First-principles data

methyl-terminated amorphous SiO2 with residual OH (2.8 Si-CH3 and 1.4 OH per nm²), a model of SiOCH, (1-ethyl-1,4-cyclohexadiene)(ethylbenzene)ruthenium adsorbed, lateral cell area: 1.45 nm²; r2SCAN+rVV10 (remark: not checked against measurements; one patch of a glass that a learned potential made; the slab may have a lower form); molecular adsorption energy (negative if bound): -0.91 eV
bare tungsten(110), tetrakis(tert-butoxo)hafnium adsorbed on a full inhibitor layer of bis(dimethylamino)dimethylsilane (bound by SiMe2(NMe2)2 → SiC4H12N* + C2H6N*; 1.3 per nm²), less one molecule per cell,, lateral cell area: 1.48 nm²; r2SCAN+rVV10 (remark: not checked against measurements; crowded by its periodic images); molecular adsorption energy (negative if bound): -1.16 eV